DFT results

Q: What does PBE give for MgCdNF (P3m1)?
A: The C44 is 21.08 GPa, the Poisson's ratio ν_H in the Hill approximation is 0.361, the longitudinal sound speed in the polycrystalline material is 4.698 km s⁻¹, the polycrystalline transverse sound velocity is 2.190 km s⁻¹ and the Debye temperature Θ_D from the average sound velocity is 290.2 K.

Q: What does r2SCAN give for Ag (silver)?
A: The C44 is 45.67 GPa, the Poisson's ratio ν_H in the Hill approximation is 0.370, the longitudinal sound speed in the polycrystalline material is 3.739 km s⁻¹, the polycrystalline transverse sound velocity is 1.701 km s⁻¹ and the Debye temperature Θ_D from the average sound velocity is 220.7 K.
Experiment gives it a C44 of 46.12 GPa (fcc, single crystal, 300 K), a Poisson's ratio of 0.37 (fcc), a longitudinal speed of sound of 3640 m/s (fcc, 293 K), a transverse speed of sound of 1600 m/s and a Debye temperature of 215 K (representative value).